First-principles data

Within hybrid DFT (HSE06), a (100)-oriented surface of K2MnI5 in No. 107 (12.5 Å film) is found to have a surface energy γ of 0.06 J m⁻².
A (10-11)-oriented surface of Cu5Al2 in No. 166 (11.5 Å film) was studied in MACE-MPA-0 (machine-learned potential) (remark: doubtful: the cells may differ in a second way, such as a distortion that only some of them made, so their differences needn't come from the stated change), where its surface energy γ equals 1.06 J m⁻².
Within DFT (PBEsol), a (100)-oriented surface of NbWMo2 in No. 71 (7.9 Å film) is found to have a surface energy γ of 3.72 J m⁻².
Within MEAM (force field), a (101)-oriented surface of Mn3Fe4 in No. 139 (8.2 Å film) is found to have a surface energy γ of 2.12 J m⁻².